According to PET-OMat-S (machine-learned potential), Pb4CdS2Se3 (R-3m) (on the lattice of Pb4MgS2Se3) has a shear modulus (Hill average) of 21.06 GPa, a Young's modulus (Hill average) of 56.09 GPa, an elastic constant C11 of 79.31 GPa, an elastic constant C12 of 40.90 GPa, an elastic constant C13 of 45.27 GPa and an elastic constant C33 of 79.57 GPa. According to MACE-MPA-0 (machine-learned potential), monoclinic NiAgIr3 (Cm, no. 8) has a shear modulus (Hill average) of 91.84 GPa, a Young's modulus (Hill average) of 243.6 GPa, a Poisson's ratio (Hill average) of 0.326, a longitudinal speed of sound in a polycrystal of 4.559 km/s, a transverse speed of sound in a polycrystal of 2.315 km/s and an elastic Debye temperature of 317.5 K. According to SevenNet-l3i5 (machine-learned potential), trigonal SrSbAsO6 (P312, no. 149) has a shear modulus (Hill average) of 48.22 GPa, a Young's modulus (Hill average) of 124.1 GPa, an elastic constant C11 of 223.7 GPa, an elastic constant C12 of 96.57 GPa, an elastic constant C13 of 46.75 GPa and an elastic constant C33 of 113.8 GPa. According to PET-OMAD-S (machine-learned potential), Cd6SSe2Te3 (Pmm2) has a shear modulus (Hill average) of 13.79 GPa, a Young's modulus (Hill average) of 37.61 GPa, a Poisson's ratio (Hill average) of 0.364, a longitudinal speed of sound in a polycrystal of 3.373 km/s, a transverse speed of sound in a polycrystal of 1.560 km/s and an elastic Debye temperature of 167.5 K. At the PET-OMat-S (machine-learned potential) level, rhombohedral WPd4 (R-3m, no. 166) shows a shear modulus (Hill average) of 54.84 GPa, a Young's modulus (Hill average) of 149.8 GPa, an elastic constant C11 of 273.6 GPa, an elastic constant C12 of 178.8 GPa, an elastic constant C13 of 109.2 GPa and an elastic constant C33 of 326.6 GPa. At the PET-OMat-S (machine-learned potential) level, tetragonal NbCoNi2Al4 (P4/mmm, no. 123) shows a shear modulus (Hill average) of 68.47 GPa, a Young's modulus (Hill average) of 177.9 GPa, an elastic constant C11 of 245.6 GPa, an elastic constant C12 of 91.61 GPa, an elastic constant C13 of 115.7 GPa and an elastic constant C33 of 193.1 GPa. According to PET-OMat-S (machine-learned potential), orthorhombic Hf3ZnO (Cmcm, no. 63) has a shear modulus (Hill average) of 74.14 GPa, a Young's modulus (Hill average) of 188.8 GPa, a Poisson's ratio (Hill average) of 0.273, a longitudinal speed of sound in a polycrystal of 4.349 km/s, a transverse speed of sound in a polycrystal of 2.430 km/s and an elastic Debye temperature of 317.6 K. At the PET-OMat-S (machine-learned potential) level, cubic HfMnCoRh (F-43m, no. 216) shows a shear modulus (Hill average) of 65.22 GPa, a Young's modulus (Hill average) of 170.8 GPa, an elastic constant C11 of 209.2 GPa, an elastic constant C12 of 119.8 GPa, an elastic constant C44 of 84.05 GPa and a Poisson's ratio (Hill average) of 0.310. At the EAM (force field) level, MgNi2Al (P63/mmc) shows a shear modulus (Hill average) of 13.36 GPa, a Young's modulus (Hill average) of 38.40 GPa, a Poisson's ratio (Hill average) of 0.438, a longitudinal speed of sound in a polycrystal of 5.293 km/s, a transverse speed of sound in a polycrystal of 1.764 km/s and an elastic Debye temperature of 235.6 K. According to PET-OMat-S (machine-learned potential), Zr4CoPt3Ge4 (Pm) has a shear modulus (Hill average) of 77.26 GPa, a Young's modulus (Hill average) of 199.9 GPa, a Poisson's ratio (Hill average) of 0.294, a longitudinal speed of sound in a polycrystal of 4.995 km/s, a transverse speed of sound in a polycrystal of 2.700 km/s and an elastic Debye temperature of 349.1 K. At the SevenNet-l3i5 (machine-learned potential) level, tetragonal ZrPt5Cu2 (I4/mmm, no. 139) shows a shear modulus (Hill average) of 69.52 GPa, a Young's modulus (Hill average) of 186.8 GPa, an elastic constant C11 of 288.2 GPa, an elastic constant C12 of 175.5 GPa, an elastic constant C13 of 163.3 GPa and an elastic constant C33 of 226.0 GPa. According to MACE-MPA-0 (machine-learned potential), cubic NbMnFeGa (P-43m, no. 215) has a shear modulus (Hill average) of 91.63 GPa, a Young's modulus (Hill average) of 235.8 GPa, an elastic constant C11 of 261.5 GPa, an elastic constant C12 of 145.5 GPa, an elastic constant C44 of 124.5 GPa and a Poisson's ratio (Hill average) of 0.287. At the EAM (force field) level, orthorhombic Ni3Cu (Pmmn, no. 59) shows a shear modulus (Hill average) of 71.36 GPa, a Young's modulus (Hill average) of 184.6 GPa, a Poisson's ratio (Hill average) of 0.293, a longitudinal speed of sound in a polycrystal of 5.256 km/s, a transverse speed of sound in a polycrystal of 2.842 km/s and an elastic Debye temperature of 421.3 K. According to MACE-MPA-0 (machine-learned potential), ScAgCr2O8 (I-4m2) has a shear modulus (Hill average) of 15.76 GPa, a Young's modulus (Hill average) of 44.61 GPa, an elastic constant C11 of 110.5 GPa, an elastic constant C12 of 52.50 GPa, an elastic constant C13 of 78.94 GPa and an elastic constant C33 of 208.1 GPa. According to PET-OMat-S (machine-learned potential), Nb5Mn (P4/mmm) has a shear modulus (Hill average) of 31.56 GPa, a Young's modulus (Hill average) of 89.56 GPa, an elastic constant C11 of 274.7 GPa, an elastic constant C12 of 147.7 GPa, an elastic constant C13 of 138.8 GPa and an elastic constant C33 of 262.7 GPa. At the MACE-MPA-0 (machine-learned potential) level, tetragonal La2CdZnP2O2 (P-4m2, no. 115) (on the lattice of La2CdZnAs2O2) shows a shear modulus (Hill average) of 29.12 GPa, a Young's modulus (Hill average) of 75.27 GPa, an elastic constant C11 of 121.5 GPa, an elastic constant C12 of 32.53 GPa, an elastic constant C13 of 37.14 GPa and an elastic constant C33 of 90.44 GPa.